{"compound": "tetragonal Pt-Au-Ga compound Pt2AuGa2", "space_group": "P4/mbm, tetragonal", "system": "(100) surface plane, d_slab = 14.8 Å", "method": "LDA", "remark": "doubtful: it includes the strain energy of another functional's geometry", "surface energy [J/m^2]": 1.97}
{"compound": "monoclinic Nb-Pt-Pd compound NbPt2Pd6", "space_group": "C2/m, monoclinic", "system": "(001) surface plane, d_slab = 17.7 Å", "method": "PET-OMAD-S (machine-learned potential)", "surface energy [J/m^2]": 1.70}
{"compound": "rhombohedral Sc-Pd-Ga-Al compound ScPd4Ga2Al", "space_group": "R-3m, rhombohedral", "system": "(10-10) surface plane, d_slab = 5.1 Å", "method": "PBEsol", "surface energy [J/m^2]": 1.38}
{"compound": "tetragonal Th-Pt compound ThPt2", "space_group": "I4/mmm, tetragonal", "system": "(001) surface plane, d_slab = 21.5 Å", "method": "SOGGA", "surface energy [J/m^2]": 1.24}
{"compound": "monoclinic Rb2AgCl7 (rubidium silver chloride)", "space_group": "C2/m, monoclinic", "system": "(010) surface plane, d_slab = 6.9 Å", "method": "PET-OMAD-S (machine-learned potential)", "surface energy [J/m^2]": 0.10}
{"compound": "trigonal Ti-Rh-Zn compound TiRhZn", "space_group": "P-3m1, trigonal", "system": "(11-20) surface plane, d_slab = 6.5 Å", "method": "PET-MAD-S 1.6 (machine-learned potential)", "surface energy [J/m^2]": 1.74}
{"compound": "HfNb2TiO8", "space_group": "Cmm2", "system": "(100) surface, 10.1 Å film", "method": "MACE-MPA-0 (machine-learned potential)", "surface energy [J/m^2]": 0.62}
{"compound": "BeGeN2", "space_group": "I-42d", "system": "(110) surface, 7.4 Å film", "method": "r²SCAN", "surface energy [J/m^2]": 2.33}